According to DFT-r2SCAN, Ti8CrSb2 (space group Immm, #71) has a ħω_p of 1.71 eV, an rms electron group velocity at EF of 1.76 ×10⁵ m/s, a ρ·λ of 32.3 ×10⁻¹⁶ Ω m², a min. plasma freq. of 1.46 eV, a ħω_p (max) of 2.06 eV and a product of bulk resistivity and mean free path (ρ0λ) along the optimal axis of 26.3 ×10⁻¹⁶ Ω m².

At the DFT-r2SCAN level, Ti2CoCu (space group P4/mmm, #123) shows a ħω_p of 4.05 eV, an rms electron group velocity at EF of 4.22 ×10⁵ m/s, a ρ·λ of 13.4 ×10⁻¹⁶ Ω m², a min. plasma freq. of 4.00 eV, a ħω_p (max) of 4.07 eV and a product of bulk resistivity and mean free path (ρ0λ) along the optimal axis of 13.1 ×10⁻¹⁶ Ω m².

According to DFT-r2SCAN, Ca2Pt4SnSb3 (space group P-4m2, #115) has a ħω_p of 4.68 eV, an rms electron group velocity at EF of 6.26 ×10⁵ m/s, a ρ·λ of 14.9 ×10⁻¹⁶ Ω m², a min. plasma freq. of 3.99 eV, a ħω_p (max) of 4.99 eV and a product of bulk resistivity and mean free path (ρ0λ) along the optimal axis of 13.5 ×10⁻¹⁶ Ω m².

According to DFT-r2SCAN, La2Fe3CoSi4 (space group P-4m2) has a ħω_p of 1.83 eV, an rms electron group velocity at EF of 2.05 ×10⁵ m/s, a ρ·λ of 32.7 ×10⁻¹⁶ Ω m², a min. plasma freq. of 1.81 eV, a ħω_p (max) of 1.86 eV and a product of bulk resistivity and mean free path (ρ0λ) along the optimal axis of 32.6 ×10⁻¹⁶ Ω m².